Computed values

Formula, Symmetry, Case, Method, Remark, Result
C5 Si1 Ta5 Ti1, Cm, "neutral carbon interstitial, 36-atom cell, from the pure elements", vdW-DF2, doubtful: it includes the strain energy of another functional's geometry, E_f 1.8 eV
As1 Ca2 Mg1 Sb1, Cmc2₁, -, PET-OMat-S (machine-learned potential), without LO-TO splitting, top zone-centre optical mode 269 1/cm
La2 O5 Te2 Zr2, I4/mmm, -, HSE, -, length of lattice vector a 4.095 Å; c 27.56 Å; calculated density 5.718 g cm⁻³; average distance from each atom to its closest neighbor 2.349 Å; minimum nearest-neighbour distance 1.940 Å
Ni2 Pd1 S4, I4₁/amd, "cobalt atom occupying a nickel lattice site, 1 in 8", r²SCAN, -, substitutional energy -0.4 eV